rhombohedral SrLi4As2 in R-3m by BEEF-vdW → theoretical bandgap energy 0.96 eV